Calculated properties

crystal	space group	case	theory	remark	result
monoclinic Ga₂O₃	-	C_{O}-Hᵢ associate, charge -1, at a 3-fold site of O, Cs symmetry, local vibrational mode: the 3rd highest of 4, a bend or wag of H across its bond to C	r2SCAN	-	KE(defect H)/KE(mode) 0.85; KE(defect C)/KE(mode) 0.11
O vacancy near the interface of Hf₀.₅Zr₀.₅O₂/SiO₂ on the (001) surface of Si	-	2.8 Å into the amorphous Hf0.5Zr0.5O2 from interface 3, the second interface of SiO2 with Hf0.5Zr0.5O2, at a site bonded to 1 Hf + 3 Zr	HSE06	one site in one model; shallow levels aren't counted; the defect moves or rebonds away from this site; a lower structure may be missing	ground-state charge state in the p-type limit (EF at the Si VBM) 2 e; equilibrium charge state at EF = EC in Si 0.00 e
amorphous SiO2 with 4.1 OH per nm²	-	tetrakis(dimethylamido)zirconium adsorbed, 1.45 nm² cell	transition-state theory on optB88-vdW//r2SCAN+rVV10	not checked against measurements; one patch of a glass that a learned potential made; the slab has a lower form	activation energy of non-dissociative desorption at 250 °C (Arrhenius) 1.47 eV; log10(k_des/s⁻¹) for molecular desorption at 150 °C 3.6; log10(k_des/s⁻¹) for molecular desorption at 250 °C 7.0; log10(k_des/s⁻¹) for molecular desorption at 350 °C 9.3; log10(k_des/s⁻¹) for molecular desorption at 450 °C 10.9
Mo	Im3̄m	freestanding nanowire (growth direction [100], diameter 0.75 nm), 9 atoms per unit cell, T = 300 K, transport along the wire axis, projected onto atomic spheres	r2SCAN	magnetic here, unlike the bulk, perhaps spuriously; functionals differ widely on its moments; another spin state competes	fraction of the ballistic conductance carried by undercoordinated atoms 91.0 %